Crystal & Space group & Case & Functional & Remark & Result \\
\hline
bare β-Si3N4(0001) & - & band of the C-H stretch of CH3 bonded to C (mixed with the C-H stretch of CH2 bonded to C and N; the 2nd highest in wavenumber of 3 such; one mode per cell) at the reacting site after the step Hf(NEtMe)4 → Hf(NEtMe)3* + NEtMe*, 1.5 nm² cell & rev-vdW-DF2 & such values missed their lab check in r2SCAN+rVV10; the product may have lower forms & harmonic frequency ω 2943 cm⁻¹ \\
H-terminated Si(110) (apart from the reaction site) & - & band of the bend of SiH bonded to three Si (4 modes per cell) at the reacting site before the step SiH2Cl2(g) → SiH2Cl* + Cl* (at two bonded surface atoms (bare Si and bare Si)), cell area 1.3 nm² & rev-vdW-DF2 & - & ω$_{harm}$ (intensity-weighted mean) 606 cm⁻¹ \\
baddeleyite-type HfO$_2$ & - & O-site C neighboring Hf-site Ti, charge +4, at a 3-fold site of O, C1 symmetry, local vibrational mode: the highest of 3, mainly a stretch of O-C & RPBE at r²SCAN's lattice & its lab check passed, but had no case like this & harmonic frequency ω 1319 cm⁻¹ \\
α-Al$_2$O$_3$ & R$\bar{3}$c, rhombohedral & O-site C neighboring Al-site Si, charge -1, C1 symmetry, local vibrational mode: the highest of 2, mainly a stretch of Si-C & HSE06 at r²SCAN's lattice & its lab check passed, but had no case like this & harmonic frequency ω 1125 cm⁻¹ \\
amorphous SiO2 with 4.1 OH per nm² & - & band of the rock of CH3 bonded to N (the 2nd highest in wavenumber of 4 such; 2 modes per cell) at the reacting site before the step O-H* + O-SiMe2(NMe2)* → (O)2SiMe2* + HNMe2 (earlier: SiMe2(NMe2)2 binds at O-H and loses NMe2 as HNMe2), 1.5 nm² cell & PBEsol & such values missed their lab check in r2SCAN+rVV10; one small patch, and a learned potential made the glass & ω$_{harm}$ (intensity-weighted mean) 1147 cm⁻¹ \\